First-principles data

low-density amorphous InGaZnO4 (5.53 g/cm³), O atom (bonded to 1 In, 1 Ga and 1 Zn at 1.87 to 2.03 Å), melt-quench model no. 1, without defects by LAK on r²SCAN geometries (remark: such values missed their lab check; a learned potential made the glass) → quadrupole coupling C_Q of ¹⁷O 3.73 MHz
amorphous SiO2 surface with an OH density of 4.1 nm⁻², reaction O-H* + Hf(NEtMe)4 → O-Hf(NEtMe)3* + HNEtMe (Hf(NEtMe)4 = tetrakis(ethylmethylamido)hafnium) at a full inhibitor layer of (dimethylamino)trimethylsilane (bound by SiMe3(NMe2) + H* → SiC3H9* + C2H7N; 2.8 per nm²), in-plane cell area 1.45 nm², pressure of the gas 10 Pa by transition-state theory on ωB97M-V//r²SCAN+rVV10 (remark: not checked against measurements; an unconfirmed saddle; one patch of a glass that a learned potential made; the slab has a lower form; with estimated vibrations) → Arrhenius activation energy of the reaction from the adsorbed state (250 °C) 1.64 eV, log10 of the rate constant of the reaction from the adsorbed state in s⁻¹ (250 °C) -7.1, log10 of the reverse rate constant in s⁻¹ (250 °C) 6.7, log10 of the reaction probability per collision (250 °C) -20.0